| Formula | Method | Remark | Calculated band gap excluding tail states [eV] |
|---|---|---|---|
| melt-quenched amorphous GeSiSbTeS (atomic ratio Ge:Si:Sb:Te:S = 24:6:22:34.6:13.4) | HSE06 | a learned potential made the glass | 1.43 |
| melt-quenched amorphous GeSbSe (atomic ratio Ge:Sb:Se = 14:9:77) | r2SCAN+D3 | a learned potential made the glass | 1.59 |
| melt-quenched amorphous GaSbTe (atomic ratio Ga:Sb:Te = 8:13:79) | HSE06 | a learned potential made the glass | 1.13 |
| melt-quenched amorphous AsSe (atomic ratio As:Se = 51:49) | HSE06 | a learned potential made the glass | 2.09 |
| melt-quenched amorphous AsSe (atomic ratio As:Se = 47:53) | HSE06 | a learned potential made the glass | 2.10 |
| melt-quenched amorphous SiAsSbTeSe (atomic ratio Si:As:Sb:Te:Se = 10:24:12:42.7:11.3) | r2SCAN+D3 | a learned potential made the glass | 1.27 |
| amorphous As30Si16Sb11Se43 | HSE06 | a learned potential made the glass | 2.15 |
| melt-quenched amorphous GeSbTeSe (atomic ratio Ge:Sb:Te:Se = 14:19:28.1:38.9) | HSE06 | a learned potential made the glass | 1.72 |